DFT results

GaSCl [Pmn21] / r2SCAN+rVV10 (remark: without LO-TO splitting) / highest Γ-point phonon frequency: 422 cm^-1
Nb12MoO33 [P1] / DFT (r2SCAN) (remark: without LO-TO splitting) / highest Γ-point phonon frequency: 1008 cm^-1
K2VO(P2O7) [P4bm] / r2SCAN+U (remark: without LO-TO splitting) / highest Γ-point phonon frequency: 1226 cm^-1
double perovskite LiNd2IrO6 / DFT (r2SCAN) (remark: without LO-TO splitting) / highest Γ-point phonon frequency: 685 cm^-1
ordered Na2AgAs0.5P0.5 [Amm2] / DFT (r2SCAN) (remark: without LO-TO splitting) / highest Γ-point phonon frequency: 311 cm^-1
Ba4Hf3O10 [I4/mmm] / DFT (r2SCAN) (remark: without LO-TO splitting) / highest Γ-point phonon frequency: 709 cm^-1
Co2FeAl [P4/mmm] / DFT (r2SCAN) (remark: without LO-TO splitting) / highest Γ-point phonon frequency: 362 cm^-1
ordered Mg0.5Cd0.5Te [P3m1] / r2SCAN+rVV10 (remark: without LO-TO splitting) / highest Γ-point phonon frequency: 221 cm^-1
alpha-lithium ferrite / r2SCAN+U (remark: without LO-TO splitting) / highest Γ-point phonon frequency: 713 cm^-1
Na4BaCl6 [Cmcm] / r2SCAN+rVV10 (remark: without LO-TO splitting) / highest Γ-point phonon frequency: 265 cm^-1
KTlCl4 [I41/a] / r2SCAN+rVV10 (remark: without LO-TO splitting) / highest Γ-point phonon frequency: 285 cm^-1
Ti4SnO10 [P-1] / DFT (r2SCAN) (remark: has imaginary modes; without LO-TO splitting) / highest Γ-point phonon frequency: 802 cm^-1
NiMn2O6 [P-31m] / r2SCAN+U (remark: without LO-TO splitting) / highest Γ-point phonon frequency: 680 cm^-1
Rb2MoO3(SeO3) [Pnma] / DFT (r2SCAN) (remark: without LO-TO splitting) / highest Γ-point phonon frequency: 949 cm^-1
sarcopside Fe3(PO4)2 [P21/c] / r2SCAN+U (remark: without LO-TO splitting) / highest Γ-point phonon frequency: 1135 cm^-1
monoclinic CuNb2O6 [P21/c] / DFT (r2SCAN) (remark: without LO-TO splitting) / highest Γ-point phonon frequency: 866 cm^-1